rhombohedral BiFeO3 (R3c) was studied in r2SCAN+U, where its modulus of rigidity equals 45 GPa and its E-modulus equals 119 GPa.

Within HSE06, TiSnO$_4$ (#65) is found to have a theoretical minimum direct energy gap of 3.40 eV.